DFT results

Calculations on NdErO2(CN2) in P3m1 with r2SCAN shifted to the HSE06 gap yield an index of refraction at 589 nm for light polarized perpendicular to the c-axis of 1.88 and a real part of the refractive index for E ∥ c at 589 nm of 2.22.